Simulation summary

Within DFT-PBEsol, W substituting for Ta in TaPt2Pd (Pmmn) (1 in 8) is found to have a density of states N(E) averaged over approximately EF ± 0.4 eV of 0.486 states/eV per atom.

Within DFT (LDA), the (110) surface of Ga (Cmcm) (10.5 Å film) is found to have a density of states N(E) averaged over approximately EF ± 0.4 eV of 0.402 states/eV per atom.

YAg9Bi2 (C2/m) was studied in BEEF-vdW, where its density of states N(E) averaged over approximately EF ± 0.4 eV equals 0.433 states/eV per atom.

Ir3Pt (No. 139) was studied in r2SCAN+SOC, where its density of states N(E) averaged over approximately EF ± 0.4 eV equals 1.064 states/eV per atom.

A neutral Si vacancy (V_Si) (next to 5 Fe, 2 Ir and 6 Si) in Fe3IrSi4 (No. 146) (cell size N_atoms = 32) was studied in DFT-r2SCAN, where its density of states N(E) averaged over approximately EF ± 0.4 eV equals 0.545 states/eV per atom, its electron spin polarization in an energy window around EF equals -56.37 %, its net spin magnetisation per cell equals 16.25 Bohr magnetons and its largest on-site spin moment equals 2.029 Bohr magnetons.

Within DFT-r2SCAN, W substituting for Mo (W_Mo) in MoVSe2Te2 (No. 156) (1 in every 4 substituted) is found to have a density of states N(E) averaged over approximately EF ± 0.4 eV of 0.225 states/eV per atom, an electron spin polarization in an energy window around EF of 15.93 %, a net spin magnetisation per cell of 3.975 Bohr magnetons and a largest on-site spin moment of 1.134 Bohr magnetons.

Within DFT-HSE06, Sr2InRh3Sn4 (No. 115) is found to have a density of states N(E) averaged over approximately EF ± 0.4 eV of 0.484 states/eV per atom.

Within DFT-PBEsol, Ag substituting for Au in SrCaAuSi3 (Fmmm) (1 in 4) is found to have a density of states N(E) averaged over approximately EF ± 0.4 eV of 0.239 states/eV per atom.

AgCu2 (No. 12) was studied in HSE12s, where its density of states N(E) averaged over approximately EF ± 0.4 eV equals 0.240 states/eV per atom.

A neutral Ti vacancy (V_Ti) (3-fold site) in Ti3SiN2 (No. 194) (cell size N_atoms = 48) was studied in DFT-HSE06, where its density of states N(E) averaged over approximately EF ± 0.4 eV equals 0.285 states/eV per atom.

Mg substituting for Zn (Mg_Zn) in La2Rh3ZnP4 (No. 115) (1 in every 4 substituted) was studied in DFT-r2SCAN, where its density of states N(E) averaged over approximately EF ± 0.4 eV equals 0.357 states/eV per atom.

Zr5BSn3 (No. 193) was studied in DFT-PBEsol, where its density of states N(E) averaged over approximately EF ± 0.4 eV equals 0.614 states/eV per atom.

Ca3ZnAl3Sn2 (No. 157) was studied in DFT-HSE06, where its density of states N(E) averaged over approximately EF ± 0.4 eV equals 0.290 states/eV per atom.

Within DFT-r2SCAN, As substituting for Ti (As_Ti) in anti-CdI2-type Ti2O (1 in every 18 substituted) is found to have a density of states N(E) averaged over approximately EF ± 0.4 eV of 0.461 states/eV per atom.

Y3Ni2AuIn3 (No. 157) was studied in WC, where its density of states N(E) averaged over approximately EF ± 0.4 eV equals 0.637 states/eV per atom.

TiAu2 (No. 139) was studied in DFT-r2SCAN, where its density of states N(E) averaged over approximately EF ± 0.4 eV equals 0.509 states/eV per atom, its electron spin polarization in an energy window around EF equals 42.41 % and its largest on-site spin moment equals 0.488 Bohr magnetons.

Ni5In3Sn2 (Cmcm) was studied in HISS, where its density of states N(E) averaged over approximately EF ± 0.4 eV equals 0.270 states/eV per atom.

Within DFT-r2SCAN, a neutral In vacancy (V_In) (10-fold site) in Au6AgIn2Sb (No. 8) (cell size N_atoms = 30) is found to have a density of states N(E) averaged over approximately EF ± 0.4 eV of 0.303 states/eV per atom.

Within DFT-HSE06, Ti3FeIr2 (No. 123) is found to have a density of states N(E) averaged over approximately EF ± 0.4 eV of 0.409 states/eV per atom.

Within r2SCAN+rVV10, Au substituting for Zn in Ti2CoZn (P4/mmm) (1 in 8) is found to have a density of states N(E) averaged over approximately EF ± 0.4 eV of 0.792 states/eV per atom, an electron spin polarization in an energy window around EF of 36.98 %, a net spin magnetisation per cell of 7.391 Bohr magnetons and a largest on-site spin moment of 1.547 Bohr magnetons.

Within DFT-r2SCAN, Sc4BiAs2 (P21/m) is found to have a density of states N(E) averaged over approximately EF ± 0.4 eV of 0.584 states/eV per atom.

Y5Ge3 (No. 193) was studied in r2SCAN+D3(BJ), where its density of states N(E) averaged over approximately EF ± 0.4 eV equals 0.518 states/eV per atom.

Within BLYP, WV2O5N (No. 35) (closely spaced dopants) is found to have a density of states N(E) averaged over approximately EF ± 0.4 eV of 0.483 states/eV per atom, an electron spin polarization in an energy window around EF of 85.02 %, a net spin magnetisation per cell of 5.959 Bohr magnetons and a largest on-site spin moment of 1.497 Bohr magnetons.

Si substituting for Sb in CaPtSb (Pnma) (1 in 8) was studied in DFT-HSE06, where its density of states N(E) averaged over approximately EF ± 0.4 eV equals 0.308 states/eV per atom.

Within DFT-r2SCAN, Au substituting for Pd (Au_Pd) (next to 8 Pd, 2 W and 2 Zn) in WPd6Zn (No. 123) (1 in every 24 substituted) is found to have a density of states N(E) averaged over approximately EF ± 0.4 eV of 0.467 states/eV per atom.

S substituting for Se (S_Se) (3-fold site) in Pt4CuSe8 (No. 166) (1 in every 16 substituted) was studied in HSE03, where its density of states N(E) averaged over approximately EF ± 0.4 eV equals 0.181 states/eV per atom.

Al substituting for Sn (4-fold site) in SnS (Amm2) (4.17% Al) was studied in r2SCAN+rVV10, where its density of states N(E) averaged over approximately EF ± 0.4 eV equals 0.115 states/eV per atom.

A neutral H interstitial defect (H_i) in Mg4RhCu3 (No. 123) (cell size N_atoms = 32) was studied in TM, where its density of states N(E) averaged over approximately EF ± 0.4 eV equals 0.384 states/eV per atom.

NiTeS2 (R-3m) was studied in TASK, where its density of states N(E) averaged over approximately EF ± 0.4 eV equals 0.697 states/eV per atom.

Within DFT-PBEsol, Ta4MoWO12 (C2/m) is found to have a density of states N(E) averaged over approximately EF ± 0.4 eV of 0.473 states/eV per atom, an electron spin polarization in an energy window around EF of 7.31 % and a largest on-site spin moment of 1.477 Bohr magnetons.

Ti substituting for Y (Ti_Y) in YIrGa (No. 62) (1 in every 8 substituted) was studied in r2SCAN+SOC, where its density of states N(E) averaged over approximately EF ± 0.4 eV equals 0.529 states/eV per atom.

A neutral Sn interstitial in CaLaInSn (F-43m) (32-atom cell) was studied in DFT-HSE06, where its density of states N(E) averaged over approximately EF ± 0.4 eV equals 0.505 states/eV per atom.